We ran DFT (PBEsol) on Hg2Zn3Cd5S4Se6 (Cm) (remark: doubtful: the gap is so narrow that the bands may be inverted) and found that its CBM effective mass is 0.04 m_e. We ran r2SCAN meta-GGA on the (11-20) facet of CoPd4Ni3 intermetallic (P3m1, #156) (thickness t = 3.9 Å) and found that its net magnetization is 0.78 Bohr magnetons per atom. We ran DFT (PBEsol) on an In atom occupying a Cd lattice site in Ca2CdBi2 intermetallic (Cmc2_1, #36) (1-in-6 replacement) (remark: doubtful) and found that its substitutional energy is 0.49 eV. We ran PBEsol+SOC on a Gd atom occupying an Y lattice site in YSc2Pd4In intermetallic (R-3m, #166) (1-in-4 replacement) and found that its electronic density of states near the Fermi level (within about 0.4 eV) is 0.599 states/eV per atom, its total spin moment per cell is 7.197 μB, its maximum spin magnetic moment on a single atom is 6.780 μB and its highest atom-resolved orbital moment mL in absolute value is 0.036 μB.